formula	symmetry	case	functional	remark	result
Nb6ZnBi2	P-62m	same cell size and shape as Zr6ZnBi2	r2SCAN meta-GGA	-	D(E) averaged from about 0.2 eV below to about 0.2 eV above EF 0.781 states/eV per atom
V2WAl	P42/mmc	-	DFT-LDA	-	D(E) averaged from about 0.2 eV below to about 0.2 eV above EF 1.026 states/eV per atom
Sb2AlNAs2	P-3m1	-	HSE06 hybrid DFT	-	D(E) averaged from about 0.2 eV below to about 0.2 eV above EF 0.195 states/eV per atom
NbMoAl6	P4/mmm	uniaxially strained by -4.5% along [001], zero transverse strain	optB88-vdW	-	D(E) averaged from about 0.2 eV below to about 0.2 eV above EF 0.497 states/eV per atom; E_strain 26.22 meV per atom; σ (uniaxial, tension positive) -12.64 GPa
Ir3Ni	P4/mmm	same cell size and shape as Pt3Ni	r2SCAN meta-GGA	-	D(E) averaged from about 0.2 eV below to about 0.2 eV above EF 1.192 states/eV per atom; average vF 3.970 10⁵ m/s
Sc4WMn5	P4/mmm	-	rev-vdW-DF2	-	D(E) averaged from about 0.2 eV below to about 0.2 eV above EF 1.180 states/eV per atom; spin polarisation near the Fermi level -45.19 %; maximum spin magnetic moment on a single atom 1.999 μB
Mg3RuPd2Pb3	P-62m	-	HSE12s	-	D(E) averaged from about 0.2 eV below to about 0.2 eV above EF 0.381 states/eV per atom
SnHfMoS6	P3m1	external pressure of 4 GPa	optB86b-vdW	-	D(E) averaged from about 0.2 eV below to about 0.2 eV above EF 0.208 states/eV per atom
Sr4AgCu3	Pmm2	-	r2SCAN meta-GGA	-	D(E) averaged from about 0.2 eV below to about 0.2 eV above EF 0.540 states/eV per atom
Ru2FeAl	Fm-3m	-1.6% equibiaxial strain in (110)	HISS	not the ground state	D(E) averaged from about 0.2 eV below to about 0.2 eV above EF 0.496 states/eV per atom; spin polarisation near the Fermi level 4.76 %; maximum spin magnetic moment on a single atom 3.459 μB
RuPtAgAl	F-43m	-	MVS	doubtful: the average over energy may be far from the value at the Fermi level itself, and can even change the other way	D(E) averaged from about 0.2 eV below to about 0.2 eV above EF 0.784 states/eV per atom
Y2SnC	P63/mmc	-2.4% uniaxial strain along [11-20]	TM	-	D(E) averaged from about 0.2 eV below to about 0.2 eV above EF 0.374 states/eV per atom
LaIrGe2	Cmcm	-	r2SCAN meta-GGA	-	D(E) averaged from about 0.2 eV below to about 0.2 eV above EF 0.480 states/eV per atom
PtIr3Al4	Im-3m	-	DFT-LDA	-	D(E) averaged from about 0.2 eV below to about 0.2 eV above EF 0.538 states/eV per atom
LaYNi4Ga2	P-6m2	+3.6% biaxial strain in the (0001) plane	TPSS	-	D(E) averaged from about 0.2 eV below to about 0.2 eV above EF 0.633 states/eV per atom
Sn2O	P42/mnm	-	HISS	-	D(E) averaged from about 0.2 eV below to about 0.2 eV above EF 0.340 states/eV per atom
Nb3Cr2Mo3	Immm	-	DFT (PBEsol)	-	D(E) averaged from about 0.2 eV below to about 0.2 eV above EF 0.576 states/eV per atom; Voigt–Reuss–Hill shear modulus 98.93 GPa; VRH Young's modulus 260.3 GPa; Poisson's ratio νH in the Hill approximation 0.316; polycrystalline P-wave velocity 6.315 km s⁻¹; isotropic aggregate VS 3.279 km s⁻¹
HfSc2Pt2Ag3	Amm2	-	OFR2	-	D(E) averaged from about 0.2 eV below to about 0.2 eV above EF 0.580 states/eV per atom
BaScAl2O6	R-3	-	r2SCAN meta-GGA	-	D(E) averaged from about 0.2 eV below to about 0.2 eV above EF 0.923 states/eV per atom
RhPdNi2Si2	P4mm	same cell size and shape as RhPdNi2Ge2	DFT (PBEsol)	-	D(E) averaged from about 0.2 eV below to about 0.2 eV above EF 0.362 states/eV per atom
BaCo2Si	P63/mmc	-2.4% equibiaxial strain in (0001)	HSE06 hybrid DFT	-	D(E) averaged from about 0.2 eV below to about 0.2 eV above EF 0.269 states/eV per atom; spin polarisation near the Fermi level -12.44 %; maximum spin magnetic moment on a single atom 1.792 μB
Sn3SiC	Ima2	external pressure of 1 GPa	DFT (PBEsol)	doubtful	D(E) averaged from about 0.2 eV below to about 0.2 eV above EF 0.297 states/eV per atom
Ti4IrAu	P4/mmm	-	vdW-DF-cx	doubtful: the average over energy may be far from the value at the Fermi level itself, and can even change the other way	D(E) averaged from about 0.2 eV below to about 0.2 eV above EF 0.513 states/eV per atom
ScCu3O6	Cmmm	uniaxially strained by -1% along [010]	DFT (PBEsol)	-	D(E) averaged from about 0.2 eV below to about 0.2 eV above EF 0.677 states/eV per atom; E_strain 0.805 meV per atom; σ (uniaxial, tension positive) -2.378 GPa
Sr4IrAg3	R-3m	-	optB86b-vdW	-	D(E) averaged from about 0.2 eV below to about 0.2 eV above EF 0.529 states/eV per atom
Y2Mn3CoPb4	P-4m2	-	TM	not the ground state; doubtful	D(E) averaged from about 0.2 eV below to about 0.2 eV above EF 0.833 states/eV per atom; spin polarisation near the Fermi level -13.52 %; maximum spin magnetic moment on a single atom 3.729 μB
Zr5Se4	I4/m	uniaxially strained by +2% along [110]	DFT (PBEsol)	-	D(E) averaged from about 0.2 eV below to about 0.2 eV above EF 0.629 states/eV per atom; E_strain 2.235 meV per atom; σ (uniaxial, tension positive) 1.691 GPa
Au4Zn5	I4/mmm	same cell size and shape as Cu4Zn5	DFT (PBEsol)	-	D(E) averaged from about 0.2 eV below to about 0.2 eV above EF 0.201 states/eV per atom
ZrCoNiZn	F222	-3% equibiaxial strain in (110)	DFT-LDA	-	D(E) averaged from about 0.2 eV below to about 0.2 eV above EF 0.643 states/eV per atom; average vF 3.679 10⁵ m/s
Nb3W5	Im-3m	-1.2% equibiaxial strain in (001)	DFT (PBEsol)	-	D(E) averaged from about 0.2 eV below to about 0.2 eV above EF 0.461 states/eV per atom; E_strain 7.012 meV per atom; mean in-plane stress σ∥ (positive = tensile) -5.860 GPa
Zr3GaN	Cmcm	uniaxially strained by +1% along [001]	r2SCAN meta-GGA	-	D(E) averaged from about 0.2 eV below to about 0.2 eV above EF 0.524 states/eV per atom; E_strain 1.233 meV per atom; σ (uniaxial, tension positive) 2.315 GPa
MgCd3Ga5	Fmm2	-	DFT (PBEsol)	-	D(E) averaged from about 0.2 eV below to about 0.2 eV above EF 0.361 states/eV per atom